| Crystal | Symmetry | System | Method | Remark | Result |
|---|---|---|---|---|---|
| MnFeNi2 | No. 160 | - | PBEsol | doubtful | longitudinal sound velocity v_l (polycrystalline) 6.358 km/s; transverse sound velocity v_t of the polycrystalline aggregate 3.633 km/s; Debye temperature from elastic constants 552.4 K |
| dicobalt boride (Co2B) | No. 140 | iridium atom occupying a cobalt lattice site, 1 out of 16 | PBEsol | - | unit-cell edge length a 4.936 Å; c-axis length 4.235 Å; average distance from the dopant site to its 15 nearest neighbors 2.496 Å; per-atom volume change ΔV/V_0 2.589 % |
| AuHgS | No. 12 | - | r2SCAN | - | computed smallest valence-to-conduction band gap at the same k-point 1.056 eV |
| CsRb2Ag3Bi2 | R-3m | Pt substituting for Ag, 1 in 12 | r2SCAN+D3(BJ)-ATM | - | net μ_spin per cell 1 μ_B; largest local magnetic moment (spin contribution) 0.263 μ_B |
| NiCuSb2(10-10) surface | No. 164 | 10.5-Å-thick slab | PBEsol | - | density of states within about 0.2 eV of the Fermi energy 0.458 states/eV per atom |
| TiRhCu | No. 107 | - | HSE03 | - | density of states within about 0.2 eV of the Fermi energy 0.249 states/eV per atom; average band velocity magnitude at E_F 3.986 10⁵ m/s |
| HfZr6C2N5 | No. 44 | boron atom occupying a nitrogen lattice site (site 4 of 5), 1 out of 10 | HSEsol | - | density of states within about 0.4 eV of the Fermi energy 0.219 states/eV per atom |
| Sc3Au3Zn2Sn | No. 38 | - | PET-MAD-S 1.6 (machine-learned potential) | - | atomic volume 19 A^3/atom |
| CaNi3Sb2 | C2/m | - | r2SCAN | - | ΔE_f -0.4 eV atom⁻¹ |
| V4AgTe8(001) surface | No. 216 | 16.3-Å-thick slab | LDA | - | magnetic moment 0.5 μB/atom |
| BaMg2As2O8 | No. 148 | tin atom occupying an arsenic lattice site, 1 out of 8 | r2SCAN+D3(BJ)-ATM | - | net μ_spin per cell 1 μ_B; largest local magnetic moment (spin contribution) 0.607 μ_B |
| Zr2Ta2Rh(110) surface | No. 139 | 9.4-Å-thick slab | vdW-DF-C09 | - | computed band-gap energy 0.0 eV |